Computed values

hybrid DFT (HSE06) gives Y_Hf-H_i in ferroelectric orthorhombic hafnia (charge +1, spin 1/2, about C1 symmetry, nucleus: Y with 8 O at 2.14 to 3.06 Å and 1 H at 2.75 Å, part of the defect, 2.39 Å from the atom with the most spin) (remark: the electron may be partly the host's own) an atomic spin population (Voronoi partitioning) of -0.001 electrons and an integrated d spin density inside the atomic PAW sphere of -0.002 electrons.